Computed values

[HSE06] Fe2VBr8 (space group C2/m): theoretical band gap = 2.0 eV
[r2SCAN+rVV10] CuNb2S6 (space group C2/m): ratio of absorption cross-section to particle volume for a small sphere suspended in water at wavelengths of 400 to 700 nm = 12 μm²/μm³, ratio of absorption cross-section to particle volume for a small sphere suspended in water at wavelengths of 700 to 1350 nm = 5.4 μm²/μm³